First-principles data

Calculations on C14H10N4Te4 (space group P-1) (under an applied pressure of 1 GPa) with PBEsol+D3(BJ) yield a density of states N(E) averaged over approximately EF ± 0.4 eV of 0.127 states/eV per atom.
With DFT-r2SCAN, we obtain for tetragonal Nb5Ge3 (under an applied pressure of 10 GPa) a density of states N(E) averaged over approximately EF ± 0.4 eV of 0.395 states/eV per atom.
Calculations on intermetallic Mo2Co3Al (space group P63/mmc) with DFT-PBEsol yield a density of states N(E) averaged over approximately EF ± 0.4 eV of 1.345 states/eV per atom and a total energy with respect to the Cmmm structure of -44.62 meV per atom.
With r2SCAN+D3(BJ), we obtain for the vanadium tungsten molybdenum selenide VWMo2Se8 (space group Imm2) a density of states N(E) averaged over approximately EF ± 0.4 eV of 0.271 states/eV per atom.
Calculations on Au2Sn3Pb (space group P42/mcm) with DFT-HSE06 (remark: doubtful: the k-mesh, or the interpolation on it, may be too coarse) yield a density of states N(E) averaged over approximately EF ± 0.4 eV of 0.512 states/eV per atom.
Calculations on the indium aluminum tungsten sulfide InAlWS6 (space group P-31c) with mBEEF yield a density of states N(E) averaged over approximately EF ± 0.4 eV of 0.214 states/eV per atom.
Calculations on the tungsten selenide W3Se4 (space group P63/m) with r2SCAN+SOC (remark: doubtful: the average over energy may be far from the value at the Fermi level itself, and can even change the other way) yield a density of states N(E) averaged over approximately EF ± 0.4 eV of 0.509 states/eV per atom.
With DFT-r2SCAN, we obtain for YSn3 (space group P4/mmm) a density of states N(E) averaged over approximately EF ± 0.4 eV of 0.475 states/eV per atom and a max. Γ phonon freq. (computed cell) of 148.0 1/cm.